Computed values

PET-OMat-S (machine-learned potential) gives HfMoAs (P-62m) a lowest zone-center optical phonon frequency (negative if imaginary) of 87.14 cm-1.

DFT-r2SCAN gives Cu substituting for Zn in MgHgZn₂Se₄ (#121) (1 of 8 replaced) a unit-cell parameter a of 5.782 angstrom, a length of lattice vector c of 11.96 angstrom, an average distance from the dopant site to its 4 nearest neighbors of 2.419 angstrom and a lattice volume change on a per-atom basis of -0.657 %.